Computed values

crystal; system; method; remark; result
bare m-HfO2(-111) surface; Si atom (bonded to 3 Cl and Si) of intact adsorbed Si2Cl6, adsorbate coverage of 0.76 per nm²; PBEsol ΔSCF on r2SCAN+rVV10 geometries; "not checked against measurements; at best metastable, as a reacted form is lower"; Si 2p3/2 core-electron binding energy shift (ΔCEBE) relative to Si bound to 3 Cl and Si in an isolated Si2Cl6 molecule -1.58 eV
bare α-Al2O3(1-102); "Si atom (in C3H9Si; bonded to 3 C, and to O of the surface) of reacted SiMe3Cl (split into C3H9Si (on O) and Cl (on Al)), coverage 0.82 per nm²"; PBEsol ΔSCF on r2SCAN+rVV10 geometries; "not checked against measurements; other products may be lower"; Si 2p3/2 photoelectron line shift in binding energy, with Si coordinated to 3 C and one Cl in TMCS vapor set to zero -0.51 eV
uncovered (110) face of molybdenum; Si atom (bonded to 3 O and C) of intact adsorbed SiPh(OMe)3, adsorbate coverage of 0.65 per nm²; r2SCAN ΔSCF on r2SCAN+rVV10 geometries; not checked against measurements; "core-level Si 2p3/2 binding-energy shift (relative to Si bonded to 3 O and C in gaseous SiPh(OMe)3, after adding the adsorbate-free surface's work function) 0.03 eV; initial-state part of the Si 2p3/2 shift (relative to Si bonded to 3 O and C in gaseous SiPh(OMe)3, after adding the adsorbate-free surface's work function) 2.16 eV; final-state (screening) part of the Si 2p3/2 shift (relative to Si bonded to 3 O and C in gaseous SiPh(OMe)3, after adding the adsorbate-free surface's work function) -2.13 eV"
(101) face of alpha-cristobalite SiO2 carrying 4.9 hydroxyls per square nanometre as single silanols; "Si atom (in C6H18SbSi2Sn; bonded to 3 C and Sb; one of 2 alike) of the adsorbed product of the step O-SnCl* + Sb(SiMe3)3 → O-Sn(Sb(SiMe3)2)* + SiMe3Cl (earlier: SnCl2 binds at O-H and loses Cl as HCl), adsorbate coverage of 0.61 per nm²"; HSE06 ΔSCF on r2SCAN+rVV10 geometries; "not checked against measurements; the product may have lower forms; less sure, as electrons probably drifted into a level that the hole pulls down"; core-level Si 2p3/2 binding-energy shift (relative to Si bonded to 3 C and Sb in gaseous Sb(SiMe3)3) -0.18 eV
bare θ-TaN(0001), ending in Ta; "Si atom (in C4H12NSi; bonded to N and 2 C, and to 2 Ta of the surface) of reacted SiMe3(NMe2) (split into C4H12NSi (on Ta), CH2 (on Ta) and H (on Ta)), adsorbate coverage of 1.12 per nm²"; RPBE ΔSCF on r2SCAN+rVV10 geometries; "not checked against measurements; the surface is metastable, as it has a lower form; other products may be lower"; core-level Si 2p3/2 binding-energy shift (relative to Si bonded to N and 3 C in gaseous SiMe3(NMe2), after adding the adsorbate-free surface's work function) -0.70 eV